Computed values

* CH2CHCHC adsorbed on Ru(0001): r2SCAN+rVV10//rev-vdW-DF2 (remark: the same calculation in rev-vdW-DF2 missed its lab check) formation energy relative to CH4(g) and H2(g) 3.17 eV
* interstitial O in amorphous InGaZnO4 of low density (5.24 g/cm³), at a site where it rests at charge 0 as a peroxide ion, with O bonded to Zn at 2.11 Å, In at 2.21 Å, and O bonded to Ga at 1.90 Å, In at 2.25 Å, Fermi level at the conduction band minimum, against ½O2: HISS (remark: a learned potential made the glass; not checked against measurements, and a related check on crystals missed; a single hole may be bound too weakly; one site in one model) defect formation energy, q = -1 -0.18 eV
* Mo(CH3NCH2) adsorbate on Mo(110): RPBE//rev-vdW-DF2 (remark: the same calculation in rev-vdW-DF2 missed its lab check) formation energy ΔEf with respect to solid molybdenum and gaseous CH4, NH3 and H2 2.92 eV